rhombohedral As<sub>2</sub>Ba<sub>3</sub>Be<sub>3</sub>H<sub>3</sub>P (R3, No. 146), +2.4% (10-10) biaxial strain by r2SCAN → volume per atom 18.8 Å^3/atom
orthorhombic AgAu<sub>4</sub>PdSn<sub>2</sub> (Pmm2, No. 25) by r2SCAN → volume per atom 18.6 Å^3/atom
Na2Sn3GeTe6 (C2/m), on the lattice of Ag2Sn3GeTe6 by r2SCAN → mean NN distance 3.002 Å, average of the 6 shortest interatomic distances from the Na site 3.060 Å
WSn3S3Se5 (Pm) by r2SCAN+rVV10 → ΔH<sub>f</sub> -0.44 eV atom⁻¹
tetragonal As<sub>2</sub>Co<sub>5</sub>Y<sub>2</sub> (P4/mmm, No. 123) by PET-OMat-S (machine-learned potential) → volume per atom 15.3 Å^3/atom
tetragonal Ca<sub>3</sub>Hf<sub>2</sub>S<sub>7</sub> (I4/mmm, No. 139) by r2SCANh → computed band gap 1.12 eV
monoclinic Ag<sub>3</sub>Au<sub>2</sub>Mg<sub>2</sub>Pd<sub>5</sub> (Cm, No. 8) by HSE06 → density of electronic states g(E) within roughly 0.4 eV on either side of the Fermi level 0.252 states/eV per atom
orthorhombic SnTi<sub>3</sub>, -3% (001) biaxial strain by AM05 → volume per atom 16.6 Å^3/atom
monoclinic C<sub>5</sub>H<sub>5</sub>FBrN (P2<sub>1</sub>/m, No. 11) by LDA (remark: doubtful: it includes the strain energy of another functional's geometry) → ΔH<sub>f</sub> -0.35 eV atom⁻¹
rhombohedral Po<sub>3</sub>Sb<sub>2</sub> (R-3m, No. 166) by rev-vdW-DF2 → ΔH<sub>f</sub> -0.05 eV atom⁻¹
triclinic C<sub>4</sub>H<sub>20</sub>Cl<sub>6</sub>Ir<sub>2</sub>O<sub>6</sub> (P-1, No. 2), P = 4 GPa by rVV10 (remark: doubtful) → directional harmonic mean hole mass ⟨1/m<sub>h</sub>*⟩⁻¹ 5.165 mₑ
trigonal AsIn<sub>6</sub>NP<sub>4</sub> (P3m1, No. 156) by PBEsol → volume per atom 24.1 Å^3/atom